Calculations on the tetragonal Nb$_5$VW$_4$(101) surface (space group #123) (thickness t = 9.4 Å) with DFT-HSE06 yield a mean density of states in a window of roughly ±0.2 eV centred on E$_F$ of 0.710 states/eV per atom.
Calculations on substitutional sulfur on the selenium site (SSe) in a sheet of cobalt(II) selenide (site fraction 1/18) with DFT (LDA) (remark: doubtful: it includes the strain energy of another functional's geometry) yield a substitutional energy of -0.8 eV.